Ta$_{3}$Rh$_{5}$ [Amm2, #38], cell parameters taken from Mo$_{3}$Rh$_{5}$ by DFT-PBEsol (remark: doubtful: the average over energy may be far from the value at the Fermi level itself, and can even change the other way) -> density of states N(E) averaged over approximately E$_{F}$ ± 0.2 eV 0.755 states/eV per atom
TiCrNiAl [F$\bar{4}$3m, #216], under uniaxial strain of -2.4% in the [001] direction by hybrid DFT (HSE06) -> maximum local spin moment 3.755 μ_B, E$_{strained}$ − E$_{unstrained}$ 2.727 meV/atom, uniaxial stress (+ tensile, − compressive) -2.655 GPa
CoAsO4 [C2/m], +2.4% biaxial strain in the (100) plane, other dimensions held by r2SCAN+rVV10 -> E$_{strained}$ − E$_{unstrained}$ 19.43 meV/atom, average in-plane stress (tensile positive) 12.08 GPa
Ba$_{2}$Al$_{2}$O$_{5}$ [I$\bar{4}$2m, #121] by HLE16 -> effective mass of electrons 0.59 mₑ
NbNiIrPt [Pmmm, #47] by DFT (r2SCAN) -> heat of formation -0.53 eV/atom
MgGa$_{3}$ [Pm$\bar{3}$m, #221] by SCAN -> volume 17.6 Å^3/atom
Ca$_{4}$P$_{2}$ClBr [P2/m, #10] by DFT (r2SCAN) -> lowest optical-branch frequency at the BZ center (negative for an imaginary mode) 75.51 cm⁻¹, mean high-frequency relative permittivity 4.989, zero-frequency electronic refractive index (directional average) 2.234
LuCuNO [P4/mmm, #123] by PET-OMat-S (machine-learned potential) -> arithmetic mean of the Voigt and Reuss shear moduli 83.96 GPa, polycrystalline Young's modulus (Hill) 215.2 GPa, elastic stiffness c11 262.4 GPa, elastic stiffness c12 86.56 GPa, elastic stiffness c13 94.60 GPa, elastic stiffness c33 440.7 GPa
BeCd$_{3}$S$_{4}$ [P$\bar{4}$3m, #215], ε$_{biax}$ = +1% in the (001) plane, all other strains zero by BLYP+D3(BJ) -> lowest optical-branch frequency at the BZ center (negative for an imaginary mode) 53.08 cm⁻¹, mean high-frequency relative permittivity 5.996, zero-frequency electronic refractive index (directional average) 2.449, extraordinary minus ordinary refractive index -0.007
MgCd2Zn2S5 [Imm2] by optB88-vdW -> calculated energy band gap 1.68 eV
Ti$_{6}$NbV$_{2}$Zn$_{3}$ [Cmmm, #65] by hybrid DFT (HSE06) -> volume 15.8 Å^3/atom
MgCu$_{2}$In$_{2}$S$_{5}$ [Cm, #8], (010)-plane biaxial strain: +1.5% by DFT-PBEsol -> E$_{strained}$ − E$_{unstrained}$ 3.508 meV/atom, average in-plane stress (tensile positive) 1.744 GPa
In5AlSb6 [P3m1] by DFT (r2SCAN) -> lowest optical-branch frequency at the BZ center (negative for an imaginary mode) 23.54 cm⁻¹, orientation-averaged phonon thermal conductivity at 300 K 10.87 W m⁻¹ K⁻¹, κ$_{L}$ (⊥ c, 300 K) 12.20 W m⁻¹ K⁻¹, mean κ$_{lat}$ of the monoisotopic crystal at T = 300 K 10.94 W m⁻¹ K⁻¹
BaSnSSe [Pmm2, #25], cell parameters taken from SrSnSSe by hybrid DFT (HSE06) -> calculated energy band gap 0.44 eV
sodium peroxide [P4$_{2}$/mnm, #136] by DFT (r2SCAN) -> median energy of optical transitions 8.773 eV
Ti6In2CN [Fm-3m] by DFT (r2SCAN) -> volume 14.9 Å^3/atom